According to r2SCAN, an O atom (bonded to 2 In and 2 Zn; 3.83 Å from the defect) at interstitial H (charge +1; as a hydroxyl; nearest metals Zn at 2.3 Å, In at 2.6 Å, In at 2.7 Å, In at 2.8 Å and In at 2.9 Å) in amorphous In-Ga-Zn oxide (In:Ga:Zn = 5:1:3) (remark: such values missed their lab check; a learned potential made the glass) has a ¹⁷O quadrupolar coupling constant C_Q of 2.86 MHz and a quadrupolar asymmetry parameter ηQ of 0.87.
According to r2SCAN+rVV10, the band of the torsion of OH bonded to Si (one mode per cell) at the reacting site after the step O-H* + HfCp(NMe2)3 → O-Hf(C5H5)(NMe2)2* + HNMe2 on α-cristobalite SiO2(101) surface with 4.9 single silanol groups per nm² (slab model with a cell area of 1.6 nm²) (remark: not checked against measurements; the product may have lower forms) has an infrared intensity I⊥ (per cell, field perpendicular to the surface plane) of 1.4 km/mol.
According to rev-vdW-DF2, an adsorbed Cu monomer on ML 1T-PtSe2 (remark: the same calculation in r2SCAN+rVV10 missed its lab check on barriers) has a minimum activation energy for surface diffusion by hopping of 0.131 eV.
According to DD-PBE0 on HSE06 geometries, S on O's site in InGaZnO4 in P2/m (Ga and Zn ordered in rows, charge +3, spin 1/2, on the O site with 3 In and 1 Zn at a mean 2.12 Å, about C1 symmetry, nucleus: In with 6 O at 2.14 to 2.23 Å, 4.22 Å from the atom with the most spin) (remark: this charge is never the stable one) has a NQCC of ¹¹⁵In of 181 MHz and a net spin within the atom's Voronoi cell of 0.007 electrons.
At the PBEsol level, a 6-atom Mo cluster on a free monolayer of MoS2, with one top S in 16 missing (lowest form found, unreacted with the surface) (remark: the same calculation in r2SCAN+rVV10 missed its lab check; each separated part has a vacancy of its own) shows an energy released per atom when isolated adatoms aggregate into the cluster (positive if exothermic) of 0.54 eV and an adatom detachment energy (one atom, final state an isolated adatom) of 0.61 eV.
According to optB88-vdW//rev-vdW-DF2, SiBr2CH3* → CH3* + SiBr2* on the Si-terminated TiSi(210) surface (b < c < a) (remark: not checked against measurements) has a ΔrE for separately adsorbed species of 0.69 eV.
At the transition-state theory on PBE0-D3(BJ) level, the gas-phase reaction SeH(NCO) → Se + HNCO (remark: not checked against measurements; the products need a change of spin) shows a log10 k∞ (s⁻¹) at 200 °C of -6.0, a log10 k∞ (s⁻¹) at 300 °C of -2.6 and a log10 k∞ (s⁻¹) at 400 °C of -0.2.
According to r2SCAN, an In atom (neighbours O at 2.04, 2.13, 2.13, 2.15 and 2.16 Å; nearest metal Ga at 3.01 Å; 4.63 Å from the defect) at an O vacancy (charge +1; the missing O was bonded to 3 Ga; nearest metals Ga at 1.8 Å, Ga at 2.0 Å, Ga at 2.2 Å, In at 3.3 Å and Ga at 3.4 Å) in amorphous oxide of In and Ga in the atomic ratio 1:2 (remark: a learned potential made the glass; this form is never the stable one in HSE06) has a s-orbital spin population in the atom's PAW sphere of 0.003 electrons, a spin-up minus spin-down p occupancy of the atom's PAW sphere of 0.002 electrons and a d-orbital spin population in the atom's PAW sphere of 0.001 electrons.
According to TASK, PdY in #63 (remark: not checked against measurements) has a Sharvin conductance per unit area through the (111) plane of 0.676 ×10¹⁵ S/m² and a ballistic conductance per area, mean over all planes of 0.608 ×10¹⁵ S/m².
According to rev-vdW-DF2, B2_ads on molybdenum (110) has a net QTAIM charge on the adsorbate of -1.07 e, a work function change upon adsorption at one adsorbate per 1.12 nm² of 0.21 eV and a highest harmonic vibrational frequency of the adsorbate of 1047 1/cm.
At the transition-state theory on r2SCAN+rVV10 level, the reaction Ru(EtCp)2 → Ru(EtCp)* + EtCp* (Ru(EtCp)2 = bis(ethylcyclopentadienyl)ruthenium) at a full inhibitor layer of 3-hexyne (bound by hexyne → C6H9* + ½ H2; 3.4 per nm²), less one molecule per cell, on clean cobalt (0001) surface (10 Pa gas pressure, 1.47 nm² cell) (remark: not checked against measurements; from a constrained structure, not a true saddle; the final products' energy is unknown; with estimated vibrations) shows a log10 of the site-normalized net reaction rate in s⁻¹ at 150 °C, with competing channels neglected of -25.5, a log10 of the site-normalized net reaction rate in s⁻¹ at 250 °C, with competing channels neglected of -20.8 and a log10 of the site-normalized net reaction rate in s⁻¹ at 350 °C, with competing channels neglected of -17.7.
According to r2SCAN+rVV10, wz-GaN:Ca,Zr with 4.17% Ca and 4.17% Zr as percentages of all cation sites (relaxed lattice parameters and positions (zero stress), one Ga44Ca2Zr2N48 SQS, no configurational averaging) (remark: not checked against measurements) has a lattice parameter a of 3.220 Å and a c-axis lattice parameter of 5.204 Å.
At the rev-vdW-DF2 level, the band of the antisymmetric N-H stretch of hydrogen-bonded NH2 bonded to Hf and Si (one mode per cell) at the reacting site before the step N-HfCl3* + NH3 → N-HfCl2(NH2)* + HCl (earlier: HfCl4 binds at N-H and loses Cl as HCl) on β-Si3N4(0001) surface terminated with 6.0 NH2 and 6.0 NH per nm² (slab model with a cell area of 1.5 nm²) (remark: such values missed their lab check in r2SCAN+rVV10) shows a ν̃_harm of 3352 1/cm.
According to ωB97M-V//ωB97X-D3(BJ), the gas-phase dissociation InH2(NEtMe)⁺ → InH2⁺ + NEtMe (remark: not checked against measurements) has a ΔE_diss(0 K) of 2.04 eV.
At the transition-state theory on PBEsol with r2SCAN+rVV10's prefactor level, a lone Ru adatom on Ru(0001) capped with one pseudomorphic Ir monolayer (remark: not checked against measurements; functionals disagree on its spin; the added element's arrangement is assumed) shows a site-to-site jump frequency per path along the easiest direction at 25 °C of 1.1e+06 s⁻¹, a site-to-site jump frequency per path along the easiest direction at 100 °C of 2.1e+07 s⁻¹, a site-to-site jump frequency per path along the easiest direction at 250 °C of 5.8e+08 s⁻¹ and a site-to-site jump frequency per path along the easiest direction at 400 °C of 3.7e+09 s⁻¹.
According to HSE06, boron incorporated on the carbon sublattice (B_C) in 3C-CSi (3C polytype, charge +1, spin 1, about C3v symmetry, nucleus: Si with 3 C at 1.86 to 1.88 Å and 1 B at 2.02 Å, 2.02 Å from the atom with the most spin, mean of 3 alike) (remark: the ground state is unsure; the isotropic part lacks core polarization) has an isotropic hyperfine interaction with the ²⁹Si nucleus of 4.46 MHz and an axial component b of the ²⁹Si hyperfine tensor (A∥ = a + 2b) of -10.1 MHz.